Computed values

1. aqueous [Au(OH)2(H2O)2]⁺/[Au(OH)2]⁻ redox couple (2 e⁻, 2 H2O released on reduction): r2SCAN-D4/SMD//B3LYP-D4 with 12 explicit outer waters (remark: the method's mean absolute error on like measurements is 0.30 V) standard electrode potential relative to the standard hydrogen electrode (SHE) 0.73 V
2. aqueous half-reaction [CrO3F]⁻ + 2 H2O + 3 H⁺ + 3 e⁻ ⇌ [CrF(OH)3(H2O)2]⁻: r2SCAN-D4/SMD//B3LYP-D4 with no outer waters (remark: the same calculation in ωB97M-V/SMD missed its lab check; the method's mean absolute error on like measurements is 0.26 V) standard electrode potential relative to the standard hydrogen electrode (SHE) 0.45 V